DFT results

ferroelectric orthorhombic zirconium(IV) oxide, Re dopant on a Zr site by DD-RSH-CAM (remark: a further charge may be stable) → lowest stable charge -5 e